Computed values

We ran SCAN+rVV10 on Cr<sub>2</sub>S<sub>6</sub>Ta (space group P-31m) and found that its density of electronic states g(E) within roughly 0.4 eV on either side of the Fermi level is 0.369 states/eV per atom, its spin polarisation of the electronic states near the Fermi level is 66.69 % and its largest on-site spin moment is 2.795 μB.